crystal, space group, case, method, remark, result
(110)-oriented AlAu2Ti surface, P4/mmm, thickness t = 8.6 Å, PBEsol+DMFT, -, largest lasting moment of a d shell in the paramagnet 1.036 μB; largest instantaneous moment of a d shell 1.869 μB; mass enhancement of the quasiparticles 1.797
GaRuSr2, R3m, "Al_Ga, doped with 25% aluminum", PBEsol+DMFT, -, largest lasting moment of a d shell in the paramagnet 0.120 μB; largest instantaneous moment of a d shell 1.385 μB
CuSiO3, Pmma, "Al_Si, doped with 8.33% aluminum", PBEsol+DMFT, not the ground state, largest lasting moment of a d shell in the paramagnet 0.849 μB; largest instantaneous moment of a d shell 0.934 μB
GdFeO3-type TiYO3, -, "S_O (4-fold site), site fraction 1/24", PBEsol+DMFT, -, largest lasting moment of a d shell in the paramagnet 0.893 μB; largest instantaneous moment of a d shell 1.363 μB
pseudo-hollandite Cr5TlS8, -, "Va_Cr^{0} (site 2 of 3), cell size N_atoms = 28", PBEsol+DMFT, not the ground state, largest lasting moment of a d shell in the paramagnet 3.034 μB; largest instantaneous moment of a d shell 3.273 μB
ZrMoS2Te2, Cm, -, PBEsol+DMFT, -, largest lasting moment of a d shell in the paramagnet 0.296 μB; largest instantaneous moment of a d shell 1.815 μB
Fe5Ta4Sc, P4/mmm, -, PBEsol+DMFT, -, largest lasting moment of a d shell in the paramagnet 0.874 μB; largest instantaneous moment of a d shell 1.847 μB; mass enhancement of the quasiparticles 1.889
TaTi4C5, I4/m, "F substituting for C (next to 2 Ta and 4 Ti), 1 in 15", PBEsol+DMFT, -, largest lasting moment of a d shell in the paramagnet 0.053 μB; largest instantaneous moment of a d shell 1.511 μB
MgV2O4, I41/amd, -, PBEsol+DMFT, not the ground state, largest lasting moment of a d shell in the paramagnet 1.923 μB; largest instantaneous moment of a d shell 2.142 μB
FeGe5N6O3, P1, two dopants in close proximity, PBEsol+DMFT, -, largest lasting moment of a d shell in the paramagnet 4.353 μB; largest instantaneous moment of a d shell 4.424 μB
RhF3, Fd-3m, -, PBEsol+DMFT, -, largest lasting moment of a d shell in the paramagnet 0.000 μB; largest instantaneous moment of a d shell 0.816 μB
ZnPd2Pt5, Pbam, -, PBEsol+DMFT, -, largest lasting moment of a d shell in the paramagnet 0.078 μB; largest instantaneous moment of a d shell 0.738 μB
(10-10)-oriented AlCoF6 surface, R-3, thickness t = 4.3 Å, PBEsol+DMFT, -, largest lasting moment of a d shell in the paramagnet 3.818 μB; largest instantaneous moment of a d shell 3.839 μB
Pd2Pt3Co5, P4/mmm, "Au_Co (next to 4 Co, 4 Pd and 4 Pt), doped with 20% gold", PBEsol+DMFT, -, largest lasting moment of a d shell in the paramagnet 1.859 μB; largest instantaneous moment of a d shell 1.963 μB
Au2CoSc3, P4/mmm, "Mg_Sc (13-fold site), site fraction 1/12", PBEsol+DMFT, -, largest lasting moment of a d shell in the paramagnet 0.358 μB; largest instantaneous moment of a d shell 1.462 μB
AlFe3Y2, R-3m, "Zr_Y, site fraction 1/8", PBEsol+DMFT, -, largest lasting moment of a d shell in the paramagnet 1.245 μB; largest instantaneous moment of a d shell 2.107 μB
Mn2PbO6, P-31m, -, PBEsol+DMFT, not the ground state, largest lasting moment of a d shell in the paramagnet 2.855 μB; largest instantaneous moment of a d shell 3.076 μB
GaS, R-3m, "Ti_Ga, doped with 7.14% titanium", PBEsol+DMFT, -, largest lasting moment of a d shell in the paramagnet 0.979 μB; largest instantaneous moment of a d shell 1.530 μB
Pt3Ni3Fe4V2, I4/mmm, -, PBEsol+DMFT, -, largest lasting moment of a d shell in the paramagnet 2.280 μB; largest instantaneous moment of a d shell 2.616 μB
(11-20)-oriented NiPtO2 surface, R-3m, thickness t = 8.5 Å, PBEsol+DMFT, not the ground state, largest lasting moment of a d shell in the paramagnet 1.770 μB; largest instantaneous moment of a d shell 1.853 μB
NiBi, Cmcm, "Al substituting for Ni, 1 in 12", PBEsol+DMFT, -, largest lasting moment of a d shell in the paramagnet 0.099 μB; largest instantaneous moment of a d shell 0.963 μB
Co2Pt, Pnma, -, PBEsol+DMFT, -, largest lasting moment of a d shell in the paramagnet 1.150 μB; largest instantaneous moment of a d shell 1.756 μB; mass enhancement of the quasiparticles 2.811
Pd6Y2Si, R-3m, -, PBEsol+DMFT, -, largest lasting moment of a d shell in the paramagnet 0.000 μB; largest instantaneous moment of a d shell 0.699 μB; mass enhancement of the quasiparticles 1.013
MoCuAl2, P4/mmm, "neutral Cu vacancy, 32-atom cell", PBEsol+DMFT, -, largest lasting moment of a d shell in the paramagnet 0.365 μB; largest instantaneous moment of a d shell 1.724 μB